Computed values

Task: estimate the ωB97M-V//ωB97X-D3(BJ) result for gaseous GeCl(OtBu) (name: (tert-butoxo)chlorogermanium) (remark: not checked against measurements).
Answer: IE_ad 9.26 eV

Task: estimate the r²SCAN+rVV10 result for the reaction F(g) → F(surface) on initially bare InP(110), after adsorbing 10.9 F per nm² (1.47 nm² cell) (remark: this method missed its lab check on metals; a rebuilt layer, which a real surface needn't reach).
Answer: ΔE_r averaged over coverage from 0 to this value -4.42 eV

Task: estimate the r2SCAN result for Hf0.75Zr0.25O2 in the monoclinic P21/c structure with 1.56% O-site vacancies, uncompensated (fully relaxed, single Hf24Zr8O63 SQS) (remark: not checked against measurements).
Answer: shortest axis of the pseudocubic unit cell 5.123 Å, intermediate pseudo-cubic cell parameter 5.194 Å and long-axis lattice parameter of the pseudocubic cell 5.297 Å

Task: estimate the scalar-relativistic ωB97M-V result for a pair of neutral Mo and Re atoms in vacuum (lowest electronic state found, head-on collision, vs. center-of-mass energy) (remark: not checked against measurements; lacks spin-orbit coupling, which matters here).
Answer: distance of closest approach r_0 at E = 1 eV 1.738 Å, distance of closest approach r_0 at E = 3 eV 1.663 Å, distance of closest approach r_0 at E = 10 eV 1.529 Å, distance of closest approach r_0 at E = 30 eV 1.366 Å and distance of closest approach r_0 at E = 100 eV 1.151 Å

Task: estimate the r²SCAN+rVV10 result for a C atom (in CF; bonded to F, and to 4 Mo of the surface) of reacted CF2 (split into CF (on Mo) and F (on Mo)) on uncovered (110) face of molybdenum (adsorbed at a surface density of 0.89 × 10¹⁴ per cm²) (remark: other products may be lower).
Answer: bond length d(C-F) 1.36 Å, minimum C–Mo bond distance to the substrate 2.07 Å, d_max(C–Mo) to the surface 2.50 Å and vertical distance above the highest heavy atom of the adsorbate-free surface 1.3 Å

Task: estimate the r2SCAN result for an extra Cu atom in organosilicate glass (SiCOH) with CH2 as a quarter of its bridges (charge +1, mean over cells) (remark: the glass is a bond-switching model).
Answer: QTAIM charge of Cu at the transition state of migration 0.74 e, M_tot (migration transition state) 0 μB, NN distance of Cu (migration transition state, TS) 1.99 Å and deformation energy of the glass at the diffusion transition state 0.59 eV

Task: estimate the RPBE//rev-vdW-DF2 result for the reaction Ti(N(CH3)2)3(Cp)* + H* → Ti(N(CH3)2)3* + CpH* on Al-terminated Al3Ti(110) (remark: only an estimate, as no saddle converged).
Answer: E_a relative to separately adsorbed reactants 2.06 eV

Q: What does PBEsol give for S on a Ru site at the Σ7 (321)[-111] symmetric tilt grain boundary of CsCl-structured RuAl (Γ = 1/1.00 atoms/nm²) (remark: not checked against measurements)?
A: The Rice-Wang embrittlement energy per solute atom, signed negative for embrittlers and positive for cohesion enhancers, solute at its lowest-energy site on either fracture surface is -2.12 eV.

Q: What does PBEsol ΔSCF on r²SCAN+rVV10 geometries give for an N atom (bonded to 2 C and Si, and to Si of the surface; one of 2 alike) of intact adsorbed SiH2(NMe2)2 on bare CoSi2(111) slab whose topmost trilayer is Si–Co–Si (adsorbed at a surface density of 0.91 × 10¹⁴ per cm²) (remark: not checked against measurements; partly dissociated, with a bond stretched by over 18%)?
A: The core-level N 1s binding-energy shift (relative to N bonded to 2 C and Si in gaseous SiH2(NMe2)2, after adding the adsorbate-free surface's work function) is -0.07 eV.

Task: estimate the transition-state theory on rev-vdW-DF2//r²SCAN+rVV10 (no better than guessing on published processes) result for the initial uptake of pentakis(dimethylamido)tantalum after the inhibitor (dimethylamino)trimethylsilane (100 Pa; a full layer wherever it stays) on bare Cu(111) versus methylated amorphous SiO2 (a model of SiOCH), with 2.8 Si-CH3 and 1.4 OH per nm² (precursor at 10 Pa) (remark: this method missed its lab check on sticking probabilities; first steps on ideal surfaces, not a film's selectivity; one patch of a glass that a learned potential made; the slab may have a lower form; this approach missed its lab check on selectivity; uptake on Cu(111) may be too high).
Answer: log10 of the ratio of the uptake rate on Cu(111) to that on SiOCH at 150 °C 8.2, log10 of the ratio of the uptake rate on Cu(111) to that on SiOCH at 250 °C 6.7 and log10 of the ratio of the uptake rate on Cu(111) to that on SiOCH at 350 °C 5.7

Q: What does HSE06 on r²SCAN geometries give for a Ga atom (neighbours O at 1.86, 1.90 and 1.98 Å; H at 1.55 Å; nearest metal Zn at 2.86 Å; 1.55 Å from the defect) at an O vacancy holding one H (charge -1; as H on metal; the missing O was bonded to 3 Ga; nearest metals In at 1.6 Å, Zn at 1.7 Å, In at 2.6 Å, Ga at 2.7 Å and Zn at 3.9 Å) in amorphous 1:2:1 indium-gallium-zinc oxide (remark: such values missed their lab check; a learned potential made the glass; metals trap two of the electrons, and in HSE06 such forms are almost never as stable as charge +1)?
A: The ⁷¹Ga quadrupole coupling C_Q (eQV_zz/h) is -35.1 MHz and the electric-field-gradient (EFG) asymmetry η is 0.30.

Task: estimate the r²SCAN+rVV10//rev-vdW-DF2 result for SiH3F adsorbed on Si-terminated TaSi2(10-12) (remark: the same calculation in rev-vdW-DF2 missed its lab check; some starts fell apart, so it may be short-lived).
Answer: ΔE_ads (negative for stable adsorption) -1.11 eV and formation energy taking HF(g), SiH4(g) and H2(g) as reference states -2.26 eV